{"formula": "Ti2W2AlC3", "sg": "P-6m2", "xc": "DFT-r2SCAN", "crystal density [g/cc]": 9.44, "formation energy ΔEcp relative to the most competing phases [meV atom⁻¹]": 38, "cohesive energy [eV atom⁻¹]": 7.02, "density of states at the Fermi level [per eV per atom]": 0.33}
{"formula": "Y5Si3", "sg": "I4/mcm", "xc": "DFT-r2SCAN", "crystal density [g/cc]": 4.52, "formation energy ΔEcp relative to the most competing phases [meV atom⁻¹]": 62, "cohesive energy [eV atom⁻¹]": 5.05, "density of states at the Fermi level [per eV per atom]": 0.93, "experiment": "Y5Si3 (P63/mcm): density = 4.514 g/cm³ (X-ray)"}
{"formula": "ordered CdTe₀.₅Se₀.₅", "sg": "I4̄2d", "xc": "r2SCAN+rVV10", "crystal density [g/cc]": 5.71, "formation energy ΔEcp relative to the most competing phases [meV atom⁻¹]": 7, "cohesive energy [eV atom⁻¹]": 2.57}
{"formula": "Sc3ThZrCN4", "sg": "C2/m", "xc": "DFT-r2SCAN", "crystal density [g/cc]": 6.64, "formation energy ΔEcp relative to the most competing phases [meV atom⁻¹]": 100, "cohesive energy [eV atom⁻¹]": 6.80, "density of states at the Fermi level [per eV per atom]": 0.14}
{"formula": "CaMgTeSe", "sg": "P6₃mc", "xc": "r2SCAN+rVV10", "crystal density [g/cc]": 4.35, "formation energy ΔEcp relative to the most competing phases [meV atom⁻¹]": 56, "cohesive energy [eV atom⁻¹]": 3.95}
{"formula": "Cu₅SeS₂", "sg": "Cmc2₁", "xc": "DFT-r2SCAN", "crystal density [g/cc]": 5.77, "formation energy ΔEcp relative to the most competing phases [meV atom⁻¹]": 18, "cohesive energy [eV atom⁻¹]": 3.70, "density of states at the Fermi level [per eV per atom]": 0.42}
{"formula": "ScHfAsP", "sg": "R3m", "xc": "r2SCAN+rVV10", "crystal density [g/cc]": 7.22, "formation energy ΔEcp relative to the most competing phases [meV atom⁻¹]": 38, "cohesive energy [eV atom⁻¹]": 5.87, "density of states at the Fermi level [per eV per atom]": 0.37}
{"formula": "ordered Ta₀.₆Nb₀.₄C", "sg": "I4/mmm", "xc": "DFT-r2SCAN", "crystal density [g/cc]": 11.73, "formation energy ΔEcp relative to the most competing phases [meV atom⁻¹]": 16, "cohesive energy [eV atom⁻¹]": 8.15, "density of states at the Fermi level [per eV per atom]": 0.31}
{"formula": "wurtzite-derived BeSiN₂", "xc": "DFT-r2SCAN", "crystal density [g/cc]": 3.24, "formation energy ΔEcp relative to the most competing phases [meV atom⁻¹]": -145, "cohesive energy [eV atom⁻¹]": 5.90, "experiment": "density = 3.24 g/cm³ (298 K, X-ray)"}
{"formula": "Mg₂In₄SeS₇", "sg": "Cm", "xc": "DFT-r2SCAN", "crystal density [g/cc]": 4.25, "formation energy ΔEcp relative to the most competing phases [meV atom⁻¹]": 14, "cohesive energy [eV atom⁻¹]": 3.61}
{"formula": "Tl₂SrO₂", "sg": "P6₃mc", "xc": "rev-vdW-DF2", "crystal density [g/cc]": 8.33, "formation energy ΔEcp relative to the most competing phases [meV atom⁻¹]": -41}
{"formula": "Zr₅CN₄", "sg": "P6₃/mmc", "xc": "DFT-r2SCAN", "crystal density [g/cc]": 7.08, "formation energy ΔEcp relative to the most competing phases [meV atom⁻¹]": 13, "cohesive energy [eV atom⁻¹]": 7.30, "density of states at the Fermi level [per eV per atom]": 0.22}
{"formula": "Ca₁₀NiCr₉O₃₈(O₂)", "sg": "C2", "xc": "r2SCAN+U", "crystal density [g/cc]": 3.18, "formation energy ΔEcp relative to the most competing phases [meV atom⁻¹]": 50}
{"formula": "SbSeCl", "sg": "P3̄", "case": "NM calculation", "xc": "r2SCAN+D4", "crystal density [g/cc]": 4.53}
{"formula": "Ni₂GaGe₃", "sg": "R3m", "xc": "DFT-r2SCAN", "crystal density [g/cc]": 7.46, "formation energy ΔEcp relative to the most competing phases [meV atom⁻¹]": 39, "cohesive energy [eV atom⁻¹]": 4.16, "density of states at the Fermi level [per eV per atom]": 0.31}
{"formula": "Ag₃₀Cu₄Te₃I₃₂", "sg": "P2", "xc": "r2SCAN+rVV10", "crystal density [g/cc]": 5.58, "formation energy ΔEcp relative to the most competing phases [meV atom⁻¹]": 79, "cohesive energy [eV atom⁻¹]": 2.57, "density of states at the Fermi level [per eV per atom]": 0.14}
{"formula": "BaSc₃InO₂", "sg": "P4/nmm", "xc": "DFT-r2SCAN", "crystal density [g/cc]": 4.88, "formation energy ΔEcp relative to the most competing phases [meV atom⁻¹]": 123, "cohesive energy [eV atom⁻¹]": 5.11, "density of states at the Fermi level [per eV per atom]": 0.52}
{"formula": "Li₂Mg₂Hf₃N₆", "sg": "R3̄m", "xc": "DFT-r2SCAN", "crystal density [g/cc]": 8.16, "formation energy ΔEcp relative to the most competing phases [meV atom⁻¹]": 11, "cohesive energy [eV atom⁻¹]": 5.76}
{"formula": "Ce₇Cu₂O₁₆", "sg": "Fddd", "xc": "r2SCAN+U", "crystal density [g/cc]": 6.94, "formation energy ΔEcp relative to the most competing phases [meV atom⁻¹]": 52}
{"formula": "LiVO₂(OH)₂", "sg": "P2₁", "xc": "r2SCAN+rVV10", "crystal density [g/cc]": 2.51, "formation energy ΔEcp relative to the most competing phases [meV atom⁻¹]": 50, "cohesive energy [eV atom⁻¹]": 4.77}
{"formula": "delafossite AgInO₂", "xc": "DFT-r2SCAN", "crystal density [g/cc]": 7.17, "formation energy ΔEcp relative to the most competing phases [meV atom⁻¹]": -31, "cohesive energy [eV atom⁻¹]": 3.98}
{"formula": "AgAl(CO₃)(OH)₂", "sg": "Imma", "xc": "r2SCAN+rVV10", "crystal density [g/cc]": 3.85, "formation energy ΔEcp relative to the most competing phases [meV atom⁻¹]": 7, "cohesive energy [eV atom⁻¹]": 5.01}
{"formula": "chalcopyrite ZnSnP₂", "sg": "I4̄2d", "xc": "DFT-r2SCAN", "crystal density [g/cc]": 4.52, "formation energy ΔEcp relative to the most competing phases [meV atom⁻¹]": -26, "cohesive energy [eV atom⁻¹]": 3.15, "experiment": "density = 4.52 g/cm³ (chalcopyrite, 298 K, X-ray)"}
{"formula": "Dy2MgSiO6", "sg": "P21/c", "xc": "DFT-r2SCAN", "crystal density [g/cc]": 7.64}